{"compound": "CsLiAc2S4", "space_group": "Cmcm", "method": "r2SCAN+rVV10", "EFG tensor eigenvalue Vzz for Cs [×10²¹ V/m²]": -3.60, "asymmetry parameter of the electric field gradient at Cs": 0.17, "Cs NQCC (absolute value) [MHz]": 0.299, "highest Cs NQR frequency [MHz]": 0.064, "EFG tensor eigenvalue Vzz for Li [×10²¹ V/m²]": -0.055, "asymmetry parameter of the electric field gradient at Li": 0.63}